compound, symmetry, method, remark, enthalpy of mixing ΔH_mix from the P-1 end members SbI3Cl8 and SbI3F8 [meV/atom]
SbI3Cl5F3, "P1, triclinic", r²SCAN+D3(BJ)-ATM, doubtful: the cell and its end members may not have kept one structure, 31.25